Simulation summary

[HSE] interstitial oxygen close to the interface of m-HfO2(001) with amorphous SiO2, on the a-SiO2 side, 5.4 Å from interface 2, bonds to Si: 2 at charge 0, 2 at charge -2 (remark: one site in one model; shallow levels aren't counted; the defect moves or rebonds away from this site): stable charge state with the Fermi level at the VBM of monoclinic HfO2 = 0.00 e, stable charge state at EF = E_CBM of monoclinic HfO2 = -2 e